Calculated properties

When a vacuum-separated ZrO<sub>2</sub> (011) slab containing 12 cation planes and constructed from the non-centrosymmetric orthorhombic structure (space group Pca2_1) (polar axis c, bare) is calculated with one-shot HSE06 on r²SCAN+rVV10 orbitals and geometries (remark: not checked against measurements), the relative energy of the parent bulk polymorph, referenced to bulk monoclinic P21/c is 62.4 meV per cation.